Crystal, Symmetry, Theory, Result
triclinic Cu₂Ti₃V(PO₄)₆, No. 1, r2SCAN+U, formation energy per atom -2.55 eV/atom
hexagonal Ra₅Al₅Pb, No. 187, DFT (r2SCAN), wavelength of the dip in reflectivity 430 nm; R_min at the reflectivity dip 51 %
monoclinic ZrCo₂B₂, No. 11, DFT (r2SCAN), average Bader volume per Zr atom 11.8 Å³; average Bader volume per Co atom 11.0 Å³; average Bader volume per B atom 8.8 Å³
tetragonal TaNb₆W, No. 123, DFT (r2SCAN), calculated E_g^SOC 0.00 eV
orthorhombic ScCoSn, No. 63, DFT (r2SCAN), largest on-site spin moment (sphere-integrated) 1.27 μB
Sc2PtSn2, C2/m, DFT (r2SCAN), shear modulus 37.2 GPa; Young's modulus (Y) 98.8 GPa; Poisson coefficient 0.33; density 8.02 g/cm³; bulk modulus 95.0 GPa; universal anisotropy index (5G_V/G_R + K_V/K_R − 6) 0.81
orthorhombic C₂H₈N₂O₃, No. 33, r2SCAN+rVV10 shifted to the HSE06 gap, "direct absorption edge (α = 1 μm⁻¹) 5.70 eV; calculated E_onset − E_g 0.05 eV; direct absorption edge (α = 10 μm⁻¹) 7.02 eV; direct-transition absorption coefficient α(589 nm) 0.00 per μm; ideal solar cell efficiency η (thickness L = 0.5 μm, direct absorption) 0.0 %"
tetragonal Ta₃Mo₂Pt, No. 123, DFT (r2SCAN), calculated energy band gap 0.00 eV